Simulation summary

compound, symmetry, system, method, result
Li3H3I2ClBr3, "Cm, no. 8", under biaxial strain of +1% in the (001) plane, DFT-r2SCAN, lowest optical phonon at the zone centre (negative if imaginary) 29.77 cm⁻¹; mean electronic relative permittivity 2.784; long-wavelength refractive index (mean over directions) 1.669
In2Na2OSe3, "C2, no. 5", -, DFT-PBEsol, lowest optical phonon at the zone centre (negative if imaginary) 53.98 cm⁻¹
Naples yellow (Pb2Sb2O7), "Imma, no. 74", -, DFT-HSE06, lowest optical phonon at the zone centre (negative if imaginary) -45.53 cm⁻¹
Al2In3P3As2, "Imm2, no. 44", -, GFN1-xTB (tight binding), lowest optical phonon at the zone centre (negative if imaginary) 24.79 cm⁻¹